Simulation summary

AgPdAl2 [Fm-3m] / revTPSS (remark: doubtful) / avg. Fermi velocity v_F 12.64 10⁵ m/s
SnCu [No. 166] / DFT (PBEsol) (remark: doubtful) / avg. Fermi velocity v_F 12.57 10⁵ m/s
TiTaMoRh [No. 216] / HSEsol / avg. Fermi velocity v_F 3.492 10⁵ m/s
ScAgSn₂ [No. 123] / DFT (PBEsol) (remark: doubtful) / avg. Fermi velocity v_F 5.806 10⁵ m/s